Simulation summary

NiCu3 (Pm-3m); r²SCAN+SOC; density of states within about 0.2 eV of the Fermi level 0.492 states/eV per atom